orthorhombic Rb<sub>2</sub>PdSe<sub>2</sub> in Immm, No. 71; r2SCANh; theoretical direct gap E<sub>g</sub>,dir 2.288 eV